Compound	Space group	Case	Theory	Remark	Result
N occupying the oxygen site in underdense a-InGaZnO₄ (ρ = 4.75 g cm⁻³)	-	O site originally coordinated by Ga (1.86 Å) and three Zn (1.96, 2.00 and 2.07 Å)	r2SCAN	a learned potential made the glass; not checked against measurements, and a related check on crystals missed; one site in one model; the holes would rather be in the valence band	E(+/-) - E_VBM -0.01 eV
added K atom in a-Na₂Si₂O₅	-	q = +1, midgap Fermi level, mean over the most stable site in each supercell	r2SCAN	not checked against measurements; a learned potential made the glass	formation energy with μ_K = E(bulk K) -1.76 eV; solution energy referenced to the isolated K atom -2.61 eV
polar orthorhombic (Pca21) Hf₀.₅Zr₀.₅O₂ with Sc on 6.25% of the cation sites and Ta on 6.25% of the cation sites	-	stress-free boundary conditions, one quasirandom Hf₁₄Zr₁₄Sc₂Ta₂O₆₄ simulation cell, whole-cell polarization switching that swaps polar and spacer layers	LDA	not checked against measurements	energy of the switched state referenced to the as-built state, dopants staying on the same sites 0.7 meV per formula unit; half of the polarisation reversal 2P_s along the c-axis 57.0 μC/cm²
a free-standing (001) film of 6 cation layers cut from tetragonal (P42/nmc) HfO2	-	indexed on a 3.6 × 3.6 × 5.2 Å cell, with 2 H2O taken up on each face per 25 Å² cell	one-shot HSE06 on r²SCAN+rVV10 orbitals and geometries	not checked against measurements; the film left that phase as it relaxed, and what it became depends on the search	surface excess energy per unit area relative to the parent crystal and gaseous H₂O at 0 K, averaged over both sides -0.387 J/m2; formation energy relative to monoclinic P21/c bulk and gas-phase H₂O at 0 K 53.2 meV per cation
amorphous In-Ga-Zn oxide (In:Ga:Zn = 1:4:1)	-	O atom (bonded to 1 In, 1 Ga and 1 Zn; 3.40 Å from the defect) at interstitial H (charge -1; as a hydroxyl; nearest metals Ga at 2.6 Å, In at 2.7 Å, In at 2.8 Å, In at 2.9 Å and Zn at 2.9 Å)	LAK on r²SCAN geometries	such values missed their lab check; a learned potential made the glass; metals trap two of the electrons, and in HSE06 such forms are almost never as stable as charge +1; includes a lasting rearrangement of the glass	¹⁷O quadrupole coupling C_Q (eQV_zz/h) 2.32 MHz
wurtzite AlN	-	germanium on the nitrogen site, charge +2, spin 3/2, about C3v symmetry, nucleus: Al with 4 N at 1.86 to 2.11 Å, 1 Ge at 2.44 Å and 3 Al at 2.61 Å, 2.44 Å from the atom with the most spin	DD-PBE0 on HSE06 geometries	-	²⁷Al C_Q 13.1 MHz; local spin population from Voronoi analysis 0.074 electrons
K–Ca pair (neutral atoms, isolated)	-	unrestricted formalism, lowest electronic state obtained	scalar-relativistic ωB97M-V	unlike r2SCAN's	difference between the numbers of majority- and minority-spin electrons at 0.25 Å 1
α-cristobalite SiO2(101) with 4.9 single silanols per nm²	-	band of the bend of OH bonded to Si (the 3rd highest in wavenumber of 3 such; 3 modes per cell) at the reacting site before the step Hf-O-H* + HfCl4 → Hf-O-HfCl3* + HCl (earlier: HfCl4 binds at O-H and loses Cl as HCl, then H2O replaces the grafted group's Cl with OH, releasing HCl (three times)), 1.6 nm² cell	rev-vdW-DF2	such values missed their lab check in r2SCAN+rVV10; less sure, as it couples to atoms that were held	intensity-weighted average harmonic wavenumber 887 cm^-1
cyclo[CCCHCHCH] adsorbed on Mo(110) precovered with 10.7 O per nm²	-	slab cell with a surface area of 1.12 nm²	rev-vdW-DF2	this method missed its lab check on clean surfaces; the layer has a lower arrangement that the search missed	E_form using CH₄ gas and H₂ gas as references 5.06 eV; weakening of adsorption relative to the clean surface (positive if weaker) 0.99 eV
Mg₂Au	Pnma	r²SCAN geometry, b < a < c setting	HSE06 + Boltzmann transport with a constant mean free path	the same calculation in r2SCAN missed its lab check	apparent charge-carrier density from the modulus of the mean Hall constant at 295 K 16.1 ×10²² cm⁻³; Hall mobility per nanometre of carrier mean free path (T = 295 K) 0.366 cm2/V·s
an isolated pair of neutral Zr and I atoms	-	lowest electronic state found, relative to the separate atoms	scalar-relativistic Hartree-Fock	not checked against measurements	pair interaction energy at an interatomic distance of 1.4 Å 62.75 eV; pair interaction energy at an interatomic distance of 1.5 Å 43.89 eV; pair interaction energy at an interatomic distance of 1.6 Å 30.27 eV; pair interaction energy at an interatomic distance of 1.8 Å 13.46 eV; pair interaction energy at an interatomic distance of 2 Å 4.888 eV; pair interaction energy at an interatomic distance of 2.2 Å 0.451 eV
Hf	P63/mmc	Cu migration by the vacancy mechanism, on Hf's site, paired with a vacancy of Hf	PBEsol on r²SCAN geometries	not checked against measurements	migration energy in the (001) plane 0.75 eV; upper bound on the barrier to 3D long-range migration, E_m 0.91 eV; energy of the highest solute–vacancy exchange transition state above the lowest-energy solute–vacancy pair 0.75 eV; impurity–vacancy binding energy (positive if attractive) 0.03 eV
a-In-Zn-O (cation ratio In:Zn = 1:2)	-	O atom (bonded to 1 In and 3 Zn; 3.47 Å from the defect) at an O vacancy holding one H (charge -1; as H on metal; the missing O was bonded to 4 In; nearest metals In at 1.9 Å, In at 2.2 Å, In at 2.3 Å, In at 2.7 Å and Zn at 2.9 Å)	r2SCAN	such values missed their lab check; a learned potential made the glass; it may ionize in a larger cell; metals trap two of the electrons, and in HSE06 such forms are almost never as stable as charge +1	¹⁷O quadrupole coupling C_Q (eQV_zz/h) 3.17 MHz; asymmetry parameter η of the electric field gradient tensor 0.55
amorphous In-Ga-Zn oxide (In:Ga:Zn = 1:3:6)	-	In atom (bonded to 5 O; 2.57 Å from the defect) at interstitial H (charge +1; as a hydroxyl; nearest metals Ga at 2.4 Å, In at 2.6 Å, In at 2.6 Å, Zn at 2.7 Å and Zn at 2.9 Å)	r2SCAN	not checked against measurements; a learned potential made the glass; without the cell's charged background, about 0.2 eV higher per unit of positive charge; with the core hole its sign may differ	ΔE_B(In 1s, initial state) with respect to the pristine-film In average 0.19 eV; defect-induced initial-state shift in the In 1s binding energy of the same atom 0.41 eV
the sublimation 2 PbBr2(s) → Pb2Br4(g)	-	chain structure, space group Pnma, 4 formula units per primitive cell	rev-vdW-DF2	this method missed its lab check on differences between like compounds; this functional's sublimation energies depend on the pseudopotentials	sublimation energy at 0 K without ZPE 227.5 kJ mol⁻¹; Δ_subH at 298 K 222.7 kJ mol⁻¹
gas-phase ion-pair formation e⁻ + ScCl2(OEt) → ScCl(OEt)⁺ + Cl⁻ + e⁻	-	-	ωB97M-V//ωB97X-D3(BJ)	not checked against measurements	0 K thermochemical limit for the reaction 7.93 eV
coherently strained Al on Os(0001)	-	3 atomic layers	r²SCAN+rVV10	-	work function Φ 4.00 eV; nearest-neighbor distance from the first layer to substrate Os 2.63 Å; magnitude of the topmost atomic layer's Hirshfeld magnetic moment per atom (spin only) 0.00 Bohr magnetons
gas-phase dissociative electron attachment e⁻ + Mo(allyl)(CO) → Mo(CO)⁻ + allyl	-	-	CCSD(T)//ωB97X-D3(BJ)	not checked against measurements; some of this molecule's thresholds have a large triples correction; a ground state's spin is unsure	0 K thermochemical limit for the reaction 2.10 eV
amorphous In-Ga-Zn oxide (In:Ga:Zn = 1:1:2)	-	In atom (bonded to 6 O at 2.10 to 2.28 Å), defect-free, quenched sample 3	LAK on r²SCAN geometries	such values missed their lab check, which had only other elements; a learned potential made the glass	¹¹⁵In quadrupole coupling C_Q (eQV_zz/h) -127 MHz
CoSi₂(111) (bare, Si-Co-Si termination)	-	C atom (bonded to H and 2 C, and to Co of the surface) of intact adsorbed hexafluoroacetylacetone (enol), surface coverage 0.91 nm⁻²	r²SCAN ΔSCF on r²SCAN+rVV10 geometries	its lab check passed, but had no case like this	C 1s core-level binding energy (CLBE, Fermi-level reference, aligned to one measured peak) 284.28 eV
dissociative ionization of gaseous CH₂Br₂ into CH₂Br + Br⁺ + 2 e⁻ by electron impact	-	-	ωB97M-V//ωB97X-D3(BJ)	-	0 K thermochemical limit for the reaction 14.40 eV
Re₂Al	I4/mmm	Re-rich by 0.2 at.%	r²SCAN + dilute-defect thermodynamics	this method missed its lab check on diffusion in compounds; the path's top is no true saddle, so the barrier is a little low	effective activation energy for Re-vacancy-mediated diffusion in the basal plane at 300 °C (formation + migration) 5.31 eV
diamond cubic Si	Fd3̄m	interstitial rhenium atom, charge 0, spin 1/2, about D2 symmetry, nucleus: Si with 4 Si at 2.32 to 2.39 Å and 1 Re at 2.45 Å, 2.45 Å from the atom with the most spin, mean of 4 alike	HSE06	sensitive to the k-mesh; the isotropic part lacks core polarization	²⁹Si principal hyperfine coupling constant (smallest in magnitude) 0.71 MHz; intermediate-magnitude principal value of the ²⁹Si hyperfine tensor 1.24 MHz; largest-magnitude principal component of A(²⁹Si) -28.7 MHz
Ti adatom on free-standing graphene with a F-passivated six-atom pore (one ring missing), one F on each of the 6 rim atoms	-	TS for passing through the sheet	r²SCAN+rVV10	-	energy penalty for distorting the sheet 2.22 eV
TiAlN₂	I4₁/amd	F bound to the Al vacancy, F next to 1 Al and 2 Ti and 4 N, one Ti atom moved from its own site to a site of Al	r2SCAN	rough, from a coarse k-mesh	defect relaxation volume 7.3 Å3
Cl-adsorbed β-Si₃N₄(101̄0) (9.1 atoms/nm² added to the pristine surface)	-	reaction 1/2 Cl2(g) → Cl(surface), 1.32 nm² slab cell	RPBE//r²SCAN+rVV10	not checked against measurements; a rebuilt layer, which a real surface needn't reach	mean differential reaction energy over the range from zero to this coverage -1.15 eV; mean energy change of the reaction on going from 6.0 nm⁻² to this coverage 0.21 eV
Mn_Al substitution at the Σ3 (111)[11̄0] STGB in CsCl-type NiAl	-	solute coverage 7.04 atoms/nm²	r2SCAN	-	shortest Mn–Ni interatomic distance 2.63 Å; shortest Mn–Al interatomic distance 2.90 Å; QTAIM (Bader) atomic charge of the Mn solute 0.66 e; dilation normal to the GB plane relative to the clean GB 0.03 Å; Mn solute magnetic moment 3.79 Bohr magnetons
As_Te defect in a free-standing 2H-MoTe₂ monolayer	-	-	rev-vdW-DF2	a lower bound, as the guest's own compounds aren't counted; not checked against measurements	neutral defect formation energy under Mo-rich conditions, with μ_As referenced to solid As 0.60 eV; neutral defect formation energy under Te-rich conditions, with μ_As referenced to solid As 0.86 eV
Ti₂Rh	I4/mmm	-	PBEsol + Boltzmann transport	the same calculation in r2SCAN missed its lab check	ρ_a(295 K), phonon-limited 8.12 uOhm cm; ρ_c(295 K), phonon-limited 14.4 uOhm cm; directionally averaged electron-phonon resistivity at 295 K 9.50 uOhm cm
adatom of aluminum on the C2/m CuAl(201̄) surface with a top layer of both aluminum and copper	-	surface atoms shifted to the lowest-energy configuration found at the cut's own periodicity, cell setting with β = 125°	PBEsol + transition-state theory with r²SCAN vibrations	the same calculation in r2SCAN missed its lab check on pure metals' adatoms; this form of the face wouldn't be stable in equilibrium	log10 of the defect diffusion coefficient in cm²/s at 300 °C perpendicular to [01̄0] -10.3; log10 of the surface mass-transport diffusivity δD (cm³/s) at 100 °C across [01̄0], stoichiometric crystal -26.5; log10 of the surface mass-transport diffusivity δD (cm³/s) at 300 °C across [01̄0], stoichiometric crystal -20.2; log10 of the surface mass-transport diffusivity δD (cm³/s) at 400 °C across [01̄0], stoichiometric crystal -18.5
w-AlN:Gd with Gd at 8.33% of cation sites	-	(0001) film, in-plane biaxial strain +1%, a single quasi-random Al₄₄Gd₄N₄₈ configuration	r²SCAN+rVV10	-	average effective coordination number of Al 4.0; average bond distance of Al to its bonded neighbors 1.909 Å; average effective coordination number of Gd 4.1; average bond distance of Gd to its bonded neighbors 2.232 Å; average effective coordination number of N 3.8; average bond distance of N to its bonded neighbors 1.916 Å
Si₂N₂O	Cmc2₁	missing oxygen atom, charge -1, spin 1/2, about C1 symmetry, nucleus: N with 3 Si at 1.72 to 1.79 Å, 1.79 Å from the atom with the most spin	HSE06	-	smallest-magnitude principal value of the ¹⁴N hyperfine tensor 17.1 MHz; ¹⁴N principal hyperfine coupling constant (middle by magnitude) 17.3 MHz; principal ¹⁴N hyperfine coupling constant of largest magnitude 19.1 MHz; core polarisation term of the ¹⁴N isotropic HFCC 0.04 MHz